Calculated properties

- SiO₂(101) (α-cristobalite, single SiOH: 4.9 nm⁻²), C atom (in C6H18N3Si; bonded to 3 H and N; one of 6 alike) of the adsorbed product of the step O-H* + SiH(NMe2)3 → O-Si(NMe2)3* + H2, θ = 0.61 nm⁻²: HSE06 ΔSCF on r2SCAN+rVV10 geometries (remark: not checked against measurements; the product may have lower forms) core-level C 1s binding-energy shift (relative to C bonded to 3 H and N in gaseous SiH(NMe2)3) 0.09 eV
- AlN, pair made of a B-for-Al substitution and a C-for-N substitution, charge -1, atom: C with 1 B at 1.63 Å and 3 Al at 1.94 to 1.95 Å, part of the defect: r2SCAN ΔSCF (remark: such values missed their lab check) core-level C 1s binding-energy shift (relative to C on N's site at charge -1) 0.50 eV, initial-state part of the C 1s shift (relative to C on N's site at charge -1) 0.48 eV, final-state (screening) part of the C 1s shift (relative to C on N's site at charge -1) 0.02 eV
- adsorbate-free CoSi₂(111) cut to expose an intact Si-Co-Si sandwich layer, C atom (bonded to 3 H and C; one of 2 alike) of intact adsorbed acetone, θ = 0.91 nm⁻²: r2SCAN ΔSCF on r2SCAN+rVV10 geometries (remark: not checked against measurements; a bond of the surface opens) core-level C 1s binding-energy shift (relative to C bonded to 3 H and C in gaseous acetone, after adding the adsorbate-free surface's work function) -1.71 eV, initial-state part of the C 1s shift (relative to C bonded to 3 H and C in gaseous acetone, after adding the adsorbate-free surface's work function) 0.34 eV, final-state (screening) part of the C 1s shift (relative to C bonded to 3 H and C in gaseous acetone, after adding the adsorbate-free surface's work function) -2.05 eV
- Si, pair made of a substitutional C dopant and a substitutional Sn dopant, charge 0, atom: C with 3 Si at 1.98 Å and 1 Sn at 2.28 Å, part of the defect: PBEsol ΔSCF on r2SCAN geometries (remark: such values missed their lab check; one k-point can split like atoms by about 0.3 eV) core-level C 1s binding-energy shift (relative to C on Si's site at charge 0) -0.26 eV
- clean TiN(100), C atom (bonded to 3 C) of intact adsorbed Pt(MeCp)Me3, θ = 0.86 nm⁻²: r2SCAN ΔSCF on r2SCAN+rVV10 geometries (remark: not checked against measurements; partly dissociated, with a bond stretched by over 18%) core-level C 1s binding-energy shift (relative to C bonded to 3 C and Pt in gaseous Pt(MeCp)Me3, after adding the adsorbate-free surface's work function) -3.00 eV, initial-state part of the C 1s shift (relative to C bonded to 3 C and Pt in gaseous Pt(MeCp)Me3, after adding the adsorbate-free surface's work function) -1.17 eV, final-state (screening) part of the C 1s shift (relative to C bonded to 3 C and Pt in gaseous Pt(MeCp)Me3, after adding the adsorbate-free surface's work function) -1.83 eV
- clean, distorted cubic TaN(100) surface, C atom (in C3H10NSi; bonded to 3 H and Si, and to Ta of the surface) of reacted SiMe3(NHSiMe3) (split into C3H10NSi (on Ta) and C3H9Si (on Ta)), θ = 0.65 nm⁻²: RPBE ΔSCF on r2SCAN+rVV10 geometries (remark: not checked against measurements; the thin slab distorts; the surface is metastable, as it has a lower form; the slab is probably too thin, so it may be 0.4 eV off; other products may be lower) core-level C 1s binding-energy shift (relative to C bonded to 3 H and Si in gaseous SiMe3(NHSiMe3), after adding the adsorbate-free surface's work function) -1.58 eV
- pristine monoclinic HfO₂(1̄11), C atom (in CHO2; bonded to H and 2 O) of reacted HCOOH (split into CHO2 (on Hf) and H (on O)), θ = 0.76 nm⁻²: HSE06 ΔSCF on r2SCAN+rVV10 geometries (remark: not checked against measurements; other products may be lower; less sure, as electrons probably drifted into a level that the hole pulls down) core-level C 1s binding-energy shift (relative to C bonded to H and 2 O in gaseous HCOOH) -1.43 eV
- pristine monoclinic ZrO₂(1̄11), C atom (in C3H10NSi; bonded to 3 H and Si; one of 3 alike) of reacted SiMe3(NHSiMe3) (split into C3H9Si (on O) and C3H10NSi (on Zr)), θ = 0.75 nm⁻²: PBEsol ΔSCF on r2SCAN+rVV10 geometries (remark: not checked against measurements; other products may be lower) core-level C 1s binding-energy shift (relative to C bonded to 3 H and Si in gaseous SiMe3(NHSiMe3)) -0.41 eV
- bare Mo(110), C atom (bonded to 3 H and C; one of 3 alike) of intact adsorbed tBuCOOH, coverage 0.89 per nm²: PBEsol ΔSCF on r2SCAN+rVV10 geometries (remark: not checked against measurements) core-level C 1s binding-energy shift (relative to C bonded to 3 H and C in gaseous tBuCOOH, after adding the adsorbate-free surface's work function) -1.24 eV
- p(2×2)-O/Ir(111) (0.25 ML, fcc hollow), C atom (in CH3; bonded to 3 H, and to Ir of the surface) of reacted ZnMe2 (split into CH3Zn (on Ir) and CH3 (on Ir)), θ = 0.98 nm⁻²: r2SCAN ΔSCF on r2SCAN+rVV10 geometries (remark: not checked against measurements; other products may be lower) core-level C 1s binding-energy shift (relative to C bonded to 3 H and Zn in gaseous ZnMe2, after adding the adsorbate-free surface's work function) -1.41 eV, initial-state part of the C 1s shift (relative to C bonded to 3 H and Zn in gaseous ZnMe2, after adding the adsorbate-free surface's work function) 1.46 eV, final-state (screening) part of the C 1s shift (relative to C bonded to 3 H and Zn in gaseous ZnMe2, after adding the adsorbate-free surface's work function) -2.87 eV
- clean InP(110), C atom (in C2H6N; bonded to 3 H and N; one of 2 alike) of the adsorbed product of the step SiMe3(NMe2) → SiMe3* + NMe2*, θ = 0.68 nm⁻²: HSE06 ΔSCF on r2SCAN+rVV10 geometries (remark: not checked against measurements; the product may have lower forms) core-level C 1s binding-energy shift (relative to C bonded to 3 H and N in gaseous SiMe3(NMe2)) -1.63 eV
- bare W(110) surface, C atom (bonded to 3 H and Si, and to W of the surface) of intact adsorbed SiMe3(NHSiMe3), θ = 0.88 nm⁻²: r2SCAN ΔSCF on r2SCAN+rVV10 geometries (remark: not checked against measurements; at best metastable, as a reacted form is lower) core-level C 1s binding-energy shift (relative to C bonded to 3 H and Si in gaseous SiMe3(NHSiMe3), after adding the adsorbate-free surface's work function) -0.81 eV, initial-state part of the C 1s shift (relative to C bonded to 3 H and Si in gaseous SiMe3(NHSiMe3), after adding the adsorbate-free surface's work function) 2.00 eV, final-state (screening) part of the C 1s shift (relative to C bonded to 3 H and Si in gaseous SiMe3(NHSiMe3), after adding the adsorbate-free surface's work function) -2.81 eV
- hydroxyl-terminated α-Al₂O₃(0001) at a bridging OH coverage of 15.3 nm⁻², C atom (in C3H8HfN; bonded to 3 H and N) of the adsorbed product of the step O-H* + (O)2Hf(NEtMe)2* → (O)3Hf(NEtMe)* + HNEtMe (earlier: Hf(NEtMe)4 binds at O-H and loses NEtMe as HNEtMe, then the grafted group loses NEtMe as HNEtMe to another O-H), θ = 0.73 nm⁻²: r2SCAN ΔSCF on r2SCAN+rVV10 geometries (remark: not checked against measurements; the product may have lower forms) core-level C 1s binding-energy shift (relative to C bonded to 3 H and N in gaseous Hf(NEtMe)4) -0.93 eV, initial-state part of the C 1s shift (relative to C bonded to 3 H and N in gaseous Hf(NEtMe)4) -0.44 eV, final-state (screening) part of the C 1s shift (relative to C bonded to 3 H and N in gaseous Hf(NEtMe)4) -0.49 eV
- bare (010) surface of NiSi (space group Pnma, b < a and b < c), C atom (bonded to 3 H and C) of intact adsorbed HNEtMe, θ = 0.89 nm⁻²: RPBE ΔSCF on r2SCAN+rVV10 geometries (remark: not checked against measurements; the thin slab distorts; the surface is metastable, as it has a lower form; the hole is probably overscreened in this small cell) core-level C 1s binding-energy shift (relative to C bonded to 3 H and C in gaseous HNEtMe, after adding the adsorbate-free surface's work function) -0.15 eV
- pristine C54 TiSi₂(001), C atom (bonded to H and 2 C, and to Ti of the surface; one of 2 alike) of intact adsorbed thiophene, θ = 0.64 nm⁻²: PBEsol ΔSCF on r2SCAN+rVV10 geometries (remark: not checked against measurements; the thin slab distorts; the surface is metastable, as it has a lower form) core-level C 1s binding-energy shift (relative to C bonded to H and 2 C in gaseous thiophene, after adding the adsorbate-free surface's work function) -2.29 eV
- bare Ge(100), with buckled dimers (p(2×2)), C atom (bonded to 3 H and C; one of 2 alike) of intact adsorbed acetylacetone (enol), coverage 0.78 per nm²: HSE06 ΔSCF on r2SCAN+rVV10 geometries (remark: not checked against measurements) core-level C 1s binding-energy shift (relative to C bonded to 3 H and C in gaseous Hacac, 1.50 Å from its heavy neighbour) -1.48 eV